formula & space group & case & functional & formation energy from the elements [eV/atom] \\
\hline
Zr15WN16 & Im-3m & - & r2SCAN & -1.81 \\
Fe$_3$Ni & #129 & - & r2SCAN & -0.02 \\
TaMo2O8 & Cm & - & r²SCAN+U+rVV10 & -2.25 \\
Rb$_2$Te$_3$ & #71 & - & LDA & -0.74 \\
Li$_4$S$_5$Zn$_3$ & #160 & - & r2SCAN & -1.22 \\
BaO$_{24}$Pb$_7$TcZr$_7$ & #146 & - & r2SCAN & -2.67 \\
Ba6Mn5Cr2O3(PO4)(P2O7)5 & P1 & - & r²SCAN+U & -2.74 \\
Cd$_2$InMg$_5$Te$_8$Tl & #11 & - & r2SCAN & -0.81 \\
Al$_3$MnZr$_2$ & #166 & - & r2SCAN & -0.54 \\
Na$_{23}$S$_{32}$Sb$_7$ & #5 & - & r2SCAN & -0.90 \\
CdHg$_3$Se$_4$ & #31 & - & r²SCAN+rVV10 & -0.35 \\
Ho$_3$O$_7$Ta & #1 & - & r2SCAN & -3.74 \\
AgS$_{24}$Sc$_{23}$Se$_{24}$ & #1 & - & r2SCAN & -1.61 \\
BNi$_6$P$_2$ & #139 & - & r2SCAN & -0.41 \\
Ca$_3$LiMg$_3$S$_8$Y & #166 & - & PBEsol & -1.85 \\
O$_{16}$Sn$_3$V$_4$ & #12 & - & r2SCAN & -2.11 \\
B$_2$CrNb$_3$SiW & #42 & - & LDA & -0.62 \\
ZnSc11N12 & Cmmm & - & PBEsol & -1.84 \\
CrN$_2$Re$_2$ & #194 & nonmagnetic calculation & r2SCAN & -0.20 \\
N$_4$Si$_2$Ta & #194 & nonmagnetic calculation & r2SCAN & -1.18 \\
Au$_3$Cu$_6$Si & #12 & - & r2SCAN & -0.02 \\
chalcopyrite GeN$_2$Zn & - & - & r2SCAN & -0.33 \\
Al$_4$K$_2$Si$_4$Sr & #139 & - & r²SCAN+rVV10 & -0.22 \\
BeAu2O4 & I41/amd & - & r²SCAN+rVV10 & -0.82 \\